When Ba₂IrO₄ (space group I4/mmm, No. 139) is calculated with DFT (r2SCAN), the DOS near EF (about ±0.4 eV) is 0.467 states/eV per atom.